First-principles data

Formula & Space group & Functional & Basal-plane hole effective mass [m₀] & Hole effective mass along c [m₀] \\
\hline
Cl6 In1 Sb1 & P3 & r2SCAN+rVV10 & 2.8 & 1.3 \\